1. TaNb₂Si₂ [No. 127], neutral tantalum vacancy defect (Vac_{Ta}), 30-atom supercell, referenced to the pure elements: PBEsol formation energy 2.27 eV
2. In₅Al₂PAs₆ [No. 44], neutral hydrogen at an interstitial site (Hᵢ), 28-atom supercell, referenced to the pure elements: r²SCAN formation energy 1.97 eV